Calculated properties

With ωB97M-V//ωB97X-D3(BJ), we obtain for gaseous AlCl(OEt) (name: chloro(ethoxo)aluminium) an Al 3s component of the MO hosting the attached electron after geometry relaxation of the anion of 54 %, an Al 3p component of the MO hosting the attached electron after geometry relaxation of the anion of 24 %, a Cl 3p component of the MO hosting the attached electron after geometry relaxation of the anion of 12 %, a weight of the relaxed anion's excess-electron orbital outside the span of the occupied free-atom shells of 5 % and an RMS radius of the excess-electron orbital in the relaxed anion of 1.9 Å. Calculations on gaseous AlO(OH) (name: hydroxooxoaluminium) with ωB97M-V//ωB97X-D3(BJ) yield an Al 3s component of the MO hosting the attached electron after geometry relaxation of the anion of 42 %, an O 2p component of the MO hosting the attached electron after geometry relaxation of the anion of 22 %, an Al 3p component of the MO hosting the attached electron after geometry relaxation of the anion of 19 %, a weight of the relaxed anion's excess-electron orbital outside the span of the occupied free-atom shells of 12 % and an RMS radius of the excess-electron orbital in the relaxed anion of 2.0 Å. With ωB97M-V//ωB97X-D3(BJ), we obtain for gaseous Al(CF3)Cl (name: chloro(trifluoromethyl)aluminium) an Al 3s component of the MO hosting the attached electron after geometry relaxation of the anion of 46 %, an Al 3p component of the MO hosting the attached electron after geometry relaxation of the anion of 27 %, a Cl 3p component of the MO hosting the attached electron after geometry relaxation of the anion of 9 %, a C 2s component of the MO hosting the attached electron after geometry relaxation of the anion of 4 %, a C 2p component of the MO hosting the attached electron after geometry relaxation of the anion of 4 % and a weight of the relaxed anion's excess-electron orbital outside the span of the occupied free-atom shells of 5 %. Calculations on gaseous AlCl2(OSiH3) (name: dichloro(siloxo)aluminium) with ωB97M-V//ωB97X-D3(BJ) yield an Al 3s component of the MO hosting the attached electron after geometry relaxation of the anion of 36 %, an Al 3p component of the MO hosting the attached electron after geometry relaxation of the anion of 32 %, a Cl 3p component of the MO hosting the attached electron after geometry relaxation of the anion of 17 %, a weight of the relaxed anion's excess-electron orbital outside the span of the occupied free-atom shells of 8 % and an RMS radius of the excess-electron orbital in the relaxed anion of 2.0 Å. With ωB97M-V//ωB97X-D3(BJ), we obtain for gaseous AlMe(OEt) (name: ethoxo(methyl)aluminium) an Al 3s component of the MO hosting the attached electron after geometry relaxation of the anion of 38 %, an Al 3p component of the MO hosting the attached electron after geometry relaxation of the anion of 31 %, a C 2p component of the MO hosting the attached electron after geometry relaxation of the anion of 11 %, an O 2p component of the MO hosting the attached electron after geometry relaxation of the anion of 5 %, a weight of the relaxed anion's excess-electron orbital outside the span of the occupied free-atom shells of 9 % and an RMS radius of the excess-electron orbital in the relaxed anion of 2.2 Å. Calculations on gaseous Al(NH2)2 (name: diamidoaluminium) with ωB97M-V//ωB97X-D3(BJ) yield an Al 3s component of the MO hosting the attached electron after geometry relaxation of the anion of 46 %, an Al 3p component of the MO hosting the attached electron after geometry relaxation of the anion of 30 %, a H 1s component of the MO hosting the attached electron after geometry relaxation of the anion of 6 %, a N 2s component of the MO hosting the attached electron after geometry relaxation of the anion of 5 %, a N 2p component of the MO hosting the attached electron after geometry relaxation of the anion of 4 % and a weight of the relaxed anion's excess-electron orbital outside the span of the occupied free-atom shells of 9 %.